First-principles data

[SCAN] Zr5Ge3O [P-31m]: density of states within about 0.4 eV of the Fermi level = 0.410 states/eV per atom
[DFT-PBEsol] CaCu2P2 [I4/mmm], substitutional arsenic on the phosphorus site, site fraction 1/18: density of states within about 0.4 eV of the Fermi level = 0.294 states/eV per atom
[DFT-PBEsol] SrMgAg5 [I-4m2], neutral silver vacancy (11-fold site), 28-atom simulation cell: density of states within about 0.4 eV of the Fermi level = 0.375 states/eV per atom
[BEEF-vdW] Sr2IrCu3Ga4 [P-4m2], neutral copper on the gallium site (site 3 of 3), 30-atom simulation cell: density of states within about 0.4 eV of the Fermi level = 0.491 states/eV per atom
[r2SCAN+SOC] CuZnBi, 2D form (remark: doubtful): density of states within about 0.4 eV of the Fermi level = 0.286 states/eV per atom
[DFT (r2SCAN)] VTa2NbC4 [I-4m2], neutral vanadium on the tantalum site (site 1 of 2), 32-atom simulation cell: density of states within about 0.4 eV of the Fermi level = 0.415 states/eV per atom
[DFT-PBEsol] MgAuP [P3m1], neutral magnesium on the gold site (3-fold site), 24-atom simulation cell: density of states within about 0.4 eV of the Fermi level = 0.196 states/eV per atom
[DFT-PBEsol] MAX-phase Ti2AlN, substitutional lead on the titanium site, site fraction 1/16: density of states within about 0.4 eV of the Fermi level = 0.438 states/eV per atom
[hybrid DFT (HSE06)] Ti2CuAl [P3m1], neutral Al vacancy (next to 6 Al, 3 Cu and 3 Ti), 32-atom cell: density of states within about 0.4 eV of the Fermi level = 0.643 states/eV per atom
[mBEEF] ScNi2Cu4 [I4/mmm]: density of states within about 0.4 eV of the Fermi level = 0.623 states/eV per atom
[DFT (LDA)] PdCr2Te4 [I4_1/amd]: density of states within about 0.4 eV of the Fermi level = 0.536 states/eV per atom, spin polarisation near the Fermi level = 21.66 %, largest spin moment on one atom = 2.997 μB
[rev-vdW-DF2] TaMo3Se8 [Pmm2], substitutional phosphorus on the selenium site (site 3 of 4), site fraction 1/16 (remark: doubtful: the cells may differ in a second way, such as a distortion that only some of them made, so their differences needn't come from the stated change): density of states within about 0.4 eV of the Fermi level = 0.414 states/eV per atom
[r2SCAN+SOC] Sc2Pd5Al [Pbam], substitutional lanthanum on the scandium site, site fraction 1/8: density of states within about 0.4 eV of the Fermi level = 0.482 states/eV per atom
[DFT-PBEsol] Sr4Ga3Ge [Pmm2], substitutional calcium on the strontium site (next to 5 Ga and 2 Ge), site fraction 1/16: density of states within about 0.4 eV of the Fermi level = 0.679 states/eV per atom
[r2SCAN+SOC] WMo3C4 [Pmn2_1], neutral carbon vacancy (next to 4 Mo and 2 W), 32-atom simulation cell: density of states within about 0.4 eV of the Fermi level = 0.258 states/eV per atom
[DFT (r2SCAN)] RuNi3Si4 [R3], neutral nickel on the ruthenium site, 32-atom simulation cell: density of states within about 0.4 eV of the Fermi level = 0.281 states/eV per atom
[HISS] Hf2Se3Te [P3m1]: density of states within about 0.4 eV of the Fermi level = 0.072 states/eV per atom
[DFT (r2SCAN)] GaB4P5 [R3m], neutral hydrogen interstitial defect, 30-atom simulation cell: density of states within about 0.4 eV of the Fermi level = 0.084 states/eV per atom
[HISS] Sc4Ru3Pd [P4/mmm], neutral Ru vacancy (site 3 of 3), 32-atom cell: density of states within about 0.4 eV of the Fermi level = 0.365 states/eV per atom
[MS-PBEl] MgNi2Cu3 [P6/mmm], Li substituting for Mg, 1 in 6: density of states within about 0.4 eV of the Fermi level = 0.797 states/eV per atom
[WC] SrAu2In [R-3m], Cd substituting for In, 1 in 8: density of states within about 0.4 eV of the Fermi level = 0.451 states/eV per atom
[DFT-PBEsol] Ni3AuSb8 [R-3], neutral antimony on the gold site, 48-atom simulation cell: density of states within about 0.4 eV of the Fermi level = 0.415 states/eV per atom
[vdW-DF3-opt1] CaLaAuCu [F-43m], substitutional yttrium on the calcium site, site fraction 1/8: density of states within about 0.4 eV of the Fermi level = 0.671 states/eV per atom
[hybrid DFT (HSE06)] Sn3SiGe4 [Amm2], neutral germanium on the tin site (next to 2 Ge and 2 Sn), 32-atom simulation cell: density of states within about 0.4 eV of the Fermi level = 0.042 states/eV per atom